Calculated properties

1. amorphous silicon-carbon (92 at.% Si and 8 at.% C, mass density 2.266 g cm⁻³): r2SCAN+rVV10 (remark: a learned potential made the glass) Young's modulus 116.342 GPa, mean bond length 2.308 Å, formation energy 0.290 eV/atom, pressure -2.506 GPa